{"formula": "gaseous Ca(nacnac)2", "case": "nacnac: N,N'-dimethyl-2,4-pentanediiminato", "xc": "PBE0-D3(BJ)", "R(Ca-N), central atom-ligand [Å]": 2.319, "IAO net atomic charge on the central calcium atom [e]": 1.77, "QTAIM charge on the central Ca [e]": 1.58}